crystal  space group  case  functional  remark  result
Fe11 Ni1  P-6m2, No. 187  -  PET-OMat-S (machine-learned potential)  -  bulk modulus B 163 GPa
Ba3 O9 Sn1 Ti2  Cm, No. 8  on the lattice of Pb3Ti2SnO9  mBJ  doubtful  harmonic mean of the directional hole effective masses 1.691 mₑ
HfZrMn4  P63mc  spins ferromagnetic  LDA  -  mean density of states in a window of roughly ±0.4 eV centred on EF 1.348 states/eV per atom; max. atomic spin moment ms 0.000 μ_B
As2 Br2 Cl1 I3  -  sheet  HSEsol  doubtful  ionization potential 7.1 eV
LaIrPb3  I4mm  -  r2SCAN  doubtful: it includes the strain energy of another functional's geometry  ΔHf -0.4 eV/atom
Pb4 S2 Se1 Te1  Pm, No. 6  +1.5% biaxial strain in the (100) plane  rev-vdW-DF2  -  (100) out-of-plane strain -1.544 %
Al1 Cu1  P-6m2, No. 187  -  vdW-DF2  without LO-TO splitting  top zone-centre optical mode 281 cm-1
Cd1 Mn1 Se2  R-3m, No. 166  -  PBEsol  -  a 3.862 angstrom; lattice parameter c 19.18 angstrom; calculated density 6.541 g/cc; ⟨dNN⟩ 2.708 angstrom; shortest Cd nearest-neighbour distance 2.819 angstrom; maximum first-shell bond length around cadmium 2.819 angstrom